{"formula": "GdRh2Zn", "sg": "P4/mmm", "xc": "DFT-r2SCAN", "ρ_calc [g/cm^3]": 10.79, "E_compound − E_competing phases [meV per atom]": 33, "cohesive energy [eV atom⁻¹]": 4.73, "density of states at the Fermi level [per eV per atom]": 0.37}
{"formula": "calcium metagermanate (CaGeO3)", "sg": "P2_1/c", "case": "(100)-oriented surface", "xc": "G0W0@r2SCAN, with the vacuum from r2SCAN", "E_vac − E_CBM (G0W0, most stable face) [eV]": 2.30, "E_vac − E_VBM (G0W0, lowest-energy surface) [eV]": 8.52}
{"formula": "La4Mg3O9", "sg": "Cc", "xc": "DFT-HSE06", "calculated lowest direct bandgap [eV]": 4.67}
{"formula": "Ba2Zr3Nb4O18", "sg": "P2_1/c", "xc": "DFT-r2SCAN", "magnetic moment per atom [μB per atom]": 0.00}
{"formula": "BaLaIr4Ge4", "sg": "P4/mmm", "xc": "DFT-r2SCAN", "ρ_calc [g/cm^3]": 11.15, "E_compound − E_competing phases [meV per atom]": 28, "cohesive energy [eV atom⁻¹]": 5.74, "density of states at the Fermi level [per eV per atom]": 0.50}
{"formula": "SbSiTe3", "sg": "R-3", "xc": "HSE06 with spin-orbit coupling where it matters, averaged at 300 K, over all directions", "HSE06 mean hole effective mass mh* [m0]": 0.54}
{"formula": "ordered In0.2Al0.8Sb (010)", "sg": "Imm2", "xc": "r2SCAN+rVV10", "specific surface energy [J/m^2]": 0.68}
{"formula": "rubidium cadmium chloride (RbCdCl3)", "sg": "Pnma", "xc": "r2SCAN+U, scaled to measurement", "Mn²⁺ luminescence energy from r2SCAN+U [eV]": 1.95}
{"formula": "Ta5Ga3 (321)", "sg": "I4/mcm", "xc": "DFT-r2SCAN", "work function Φ [eV]": 4.28}
{"formula": "Pd2AgAl", "sg": "P4/mmm", "xc": "DFT-r2SCAN", "bulk modulus B0 [GPa]": 147}
{"formula": "potassium trifluoromethoxide (KCOF3)", "sg": "P2_1/c", "xc": "DD-RSH-CAM", "calculated band gap Eg [eV]": 12.80}
{"formula": "TmCuPb (10-11)", "sg": "P6_3mc", "xc": "DFT-PBEsol", "specific surface energy [J/m^2]": 1.36}
{"formula": "thorium nitride iodide (ThNI)", "sg": "R-3m", "xc": "r2SCAN+D4", "V/N [Å^3/atom]": 26.6}
{"formula": "Al2SeS2", "sg": "Cc", "xc": "r2SCAN+rVV10", "magnetic moment per atom [μB per atom]": 0.00}
{"formula": "MgZn2Se2S (310)", "sg": "Cmc2_1", "xc": "r2SCAN+rVV10", "specific surface energy [J/m^2]": 0.56}
{"formula": "Ta2V2C3 (201)", "sg": "C2/m", "xc": "DFT-r2SCAN", "specific surface energy [J/m^2]": 2.31}